Simulation summary

| Formula | Space group | Case | Theory | Result |
|---|---|---|---|---|
| cubic RhCu | No. 221 | - | PBE | density of states within about 0.2 eV of the Fermi level 1.272 states/eV per atom; mean Fermi velocity 3.297 10⁵ m/s; spin polarisation near the Fermi level -23.22 %; largest spin moment on one atom 0.695 μB |
| cubic Laves phase LuAl2 | - | - | LDA | density of states within about 0.2 eV of the Fermi level 0.593 states/eV per atom |
| polar orthorhombic hafnium(IV) oxide | No. 29 | - | LAK | hole mass (harmonic mean over directions) 1.971 m_e |
| cubic iron thiogermanate | No. 227 | biaxially strained by -1.6% in the (001) plane | PBE | density of states within about 0.4 eV of the Fermi level 0.498 states/eV per atom |
| Cu3NiO3 | R-3c | - | PBE+U | lattice constant a 9.678 Å; lattice constant c 13.06 Å |
| orthorhombic RhCo3 | No. 25 | - | MACE-MPA-0 (machine-learned potential) | formation energy 0.03 eV per atom |
| trigonal CaCd2P2 | No. 164 | under uniaxial strain of +1.6% in the [11-20] direction | PBEsol | mean transverse strain -0.411 % |
| rhombohedral InBPSb | No. 160 | - | rev-vdW-DF2 | density 5.759 g/cm³; mean distance to the nearest neighbour 2.248 Å; lattice constant a 3.213 Å; lattice constant c 26.93 Å; mean distance from the In site to its first shell of neighbours 2.725 Å |
| rhombohedral PtAl | No. 166 | - | MEAM (force field) | elastic Debye temperature 265.2 K |
| monoclinic TaNbO5 | No. 6 | under uniaxial strain of -2% in the [001] direction | HSEsol | calculated band gap 3.49 eV |
| PbSnSeTe | R3m | - | HSE06@PBE | calculated smallest direct gap 0.163 eV |
| tetragonal Sc2TaBiO8 | No. 82 | - | r²SCAN+rVV10 | electron effective mass 1.26 electron masses |